Crystal, System, Functional, Remark, "Share of the mode's kinetic energy (on a P 2.32 Å from the defect's Si, the lower in share of 2 such)", Share of the mode's kinetic energy (on the defect's Mg)
zinc-blende InP, "substitutional Mg on the In site adjacent to substitutional Si on the In site, charge 0, Cs symmetry, local vibrational mode: the 7th highest of 12 found about its light atoms, mostly of atoms other than the defect's Si and Mg, in a phonon gap", r2SCAN, further local modes may be missing, 0.07, 0.05